{"formula": "freestanding HfO₂ membrane with (001) faces and 6 cation layers, derived from the tetragonal P42/nmc polymorph", "case": "ε_∥ = +3% (biaxial), both faces clean, symmetry constraints on, (hkl) in the 3.6 × 3.6 × 5.2 Å setting", "xc": "one-shot HSE06 on r²SCAN+rVV10 orbitals and geometries", "remark": "this method missed its lab check; keeps its phase only while its symmetry is held; the k-mesh can miss a band edge", "ionisation energy I from bulk E_v (mean of top and bottom faces) [eV]": 8.65}
{"formula": "methyl-terminated amorphous SiO₂ with residual OH (2.8 Si-CH₃ and 1.4 OH per nm²), a model of SiOCH", "case": "reaction [C2H3O2]* + Ru(dmbd)(CO)3 → [C2H3O2]Ru(dmbd)(CO)2* + CO (Ru(dmbd)(CO)3 = tricarbonyl(2,3-dimethylbutadiene)ruthenium) at a full inhibitor layer of acetic acid (bound by AcOH + OH* → C2H3O2* + H2O; 0.7 per nm²), in-plane cell area 1.45 nm²", "xc": "r²SCAN+rVV10", "remark": "not checked against measurements; from a constrained structure, not a true saddle; one patch of a glass that a learned potential made; the slab may have a lower form", "transition-state energy relative to the separated reactants [eV]": 1.31, "surface reaction barrier starting from the adsorbed state [eV]": 1.90}